Calculated properties

N_Ge at a Ge dangling-bond site backed by three Ge atoms near the Ge(001)/GeO2 interface, 0.8 Å deep in Ge, measured from interface 1 by DFT-r2SCAN (remark: one site in one model; shallow levels aren't counted) -> stable charge across the gap of Ge 0.00 e